First-principles data

r2SCAN+rVV10 predicts that rhombohedral HLuO [R-3m] has a harmonic average of the effective mass of holes over crystal directions of 0.815 mₑ.
DFT-LDA gives the (010) surface of Mg2SSe [Pmmn] (21.3 Å film) (remark: doubtful: it includes the strain energy of another functional's geometry) a surface energy σ of 0.59 J/m^2.
rev-vdW-DF2 predicts that monoclinic PbSe$_{4}$Sn$_{3}$ [Pm] has a calculated E$_{g}$ of 0.45 eV.
r2SCAN+rVV10 gives a N-for-O substitution (N$_\text{O}$) in orthorhombic sodium trithiophosphate [Cmc2$_{1}$] (on 1 of 4 sublattice sites) (remark: doubtful) a calculated widest gap in the density of states around E$_{F}$ of 1.985 eV.
r2SCAN+D3(BJ)-ATM gives the (10-11) surface plane of rhombohedral Ir$_{2}$PdSn$_{4}$ [R-3m] (slab thickness = 3.6 Å) an electron work function of 4.31 eV.
DFT (PBEsol) predicts that a Gd-for-Y substitution (Gd$_\text{Y}$) in cubic yttrium hexaboride [Pm-3m] (on 1 of 8 sublattice sites) has an electronic density of states near the Fermi level (within about 0.4 eV) of 0.186 states/eV per atom, a degree of spin polarisation around E$_{F}$ of -36.11 %, a net μ$_{spin}$ per cell of 6.831 Bohr magnetons and a maximum site-projected spin moment of 6.770 Bohr magnetons.
r2SCAN meta-GGA gives a Si-for-O substitution (Si$_\text{O}$) in rock-salt quicklime (on 1 of 16 sublattice sites) a net μ$_{spin}$ per cell of 2 Bohr magnetons.
DFT (PBEsol) gives C1b MnRhSb a magnetization M of 1.07 Bohr magnetons per atom. When it is measured, the saturation moment per atom is 1.21 μB (C1_b half-Heusler).
WC gives the (010) surface plane of orthorhombic F$_{8}$Ni$_{2}$SrZn [Cmmm] (slab thickness = 10.5 Å) an ionization energy of 5.59 eV.
r2SCAN+D4 gives tetragonal Ag$_{4}$Au$_{5}$ [I4/mmm] an electronic density of states near the Fermi level (within about 0.2 eV) of 0.254 states/eV per atom.
DFT (PBEsol) predicts that orthorhombic Pt$_{2}$Si$_{3}$Ta [Pmc2$_{1}$] has a θ$_{D}$^el of 381.1 K.
r2SCAN meta-GGA predicts that a neutral Li interstitial (Li$_\text{i}$) in double perovskite Ba$_{2}$MoNiO$_{6}$ (40-site supercell) (remark: not the ground state) has a calculated widest gap in the density of states around E$_{F}$ of 1.783 eV and a calculated highest occupied to lowest unoccupied eigenvalue gap of 0.000 eV.
vdW-DF-cx predicts that monoclinic Y4SiSbTe2 [P2/m] has an electronic density of states near the Fermi level (within about 0.4 eV) of 0.287 states/eV per atom.
r2SCAN meta-GGA predicts that RaAgSF [P4/nmm] has a formation energy per atom of -2.21 eV atom⁻¹.
DFT (PBEsol) gives tetragonal Ga$_{4}$La$_{2}$Pd$_{3}$Sn [P-4m2] an electronic density of states near the Fermi level (within about 0.4 eV) of 0.550 states/eV per atom.
HSE06 hybrid DFT predicts that the (110) surface plane of tetragonal Mg$_{5}$O$_{6}$Zn [P-4m2] (slab thickness = 4.0 Å) has an ionization energy of 5.48 eV.